Simulation summary

## Sn segregated at the Σ5 (210)[001] symmetric tilt grain boundary in fcc Rh, on a Rh site at a distance of 1.8 Å from the grain boundary plane, 1 solute atom per 0.81 nm² of boundary
r2SCAN results
remark: this method missed its lab check
segregation energy from a substitutional site in bulk Rh (negative if bound): -0.44 eV